Simulation summary

Within GGA-PBE, MnAu (Pm-3m) (remark: not the ground state) is found to have a bulk modulus of 114 GPa. Within PET-OMat-S (machine-learned potential), AuGa<sub>2</sub>AlP<sub>4</sub> (Pm, #6) is found to have a bulk modulus of 77 GPa. Within rev-vdW-DF2, TaHfSe4 (P-6m2) is found to have a bulk modulus of 43 GPa. Measurements on AlN (P63mc) find a bulk modulus of 210 GPa (wurtzite, 300 K). w-AlN was studied in LDA, where its bulk modulus equals 212 GPa. Within PET-OMat-S (machine-learned potential), ordered AgMnAs<sub>0.5</sub>Sb<sub>0.5</sub> (P4mm, #99) is found to have a bulk modulus of 68 GPa. Experiment gives Cr (Im-3m) a bulk modulus of 160 GPa (bcc). Cr (Im-3m) was studied in GGA-PBEsol, where its bulk modulus equals 285 GPa. Within MACE-MPA-0+D3(BJ) (machine-learned potential), ScGa2N3 (Imm2) is found to have a bulk modulus of 158 GPa. Ga2AlSb3 (I-4m2) was studied in LDA, where its bulk modulus equals 56 GPa. CaBi<sub>2</sub>SnO<sub>6</sub> (R-3, #148) was studied in GGA-PBE, where its bulk modulus equals 70 GPa. MgGeSSe (R3m) was studied in GGA-PBE, where its bulk modulus equals 56 GPa. Al<sub>3</sub>BN<sub>4</sub> (P-43m, #215) was studied in PET-OMat-S (machine-learned potential), where its bulk modulus equals 219 GPa. Within PET-MAD-S 1.6 (machine-learned potential), PbGeSeS<sub>3</sub> (P1, #1) is found to have a bulk modulus of 17 GPa. Experiment gives RbI (rock salt, Fm-3m) at ambient pressure a bulk modulus of 10.52 GPa (single crystal, 295 K, isothermal, ultrasonic pulse). RbI (P6<sub>3</sub>/mmc, #194) (P = 1 GPa) was studied in PBE+D3, where its bulk modulus equals 13 GPa. Experimentally, Fe (Im-3m) has a bulk modulus of 170 GPa (isothermal). Fe (Fm-3m, #225) was studied in GGA-PBEsol (remark: doubtful), where its bulk modulus equals 320 GPa. Pb<sub>2</sub>CuH<sub>6</sub> (I4/mmm, #139) was studied in PET-OMAD-S (machine-learned potential) (remark: doubtful: it relaxed to a cell whose proportions differ from the given one's by over 8%), where its bulk modulus equals 65 GPa. Within LDA, Cs<sub>3</sub>Bi (Fm-3m, #225) (P = 2 GPa) is found to have a bulk modulus of 23 GPa.